{"formula": "alpha-quartz SiO2", "case": "O self-interstitial, -1 charge state, S = 1/2, symmetry close to C1", "xc": "r2SCAN on HSE06 geometries", "spin population summed over all O atoms [electrons]": 1.02, "spin population summed over all Si atoms [electrons]": -0.03}